| Compound | Space group | Theory | Result |
|---|---|---|---|
| Ta-Pt-Pd compound Ta4Pt5Pd | P4/mmm | r2SCAN+SOC | ΔE_f -0.60 eV atom⁻¹ |
| Ba-Ag compound BaAg2 | P6/mmm | DFT (PBEsol) | compression modulus 39 GPa |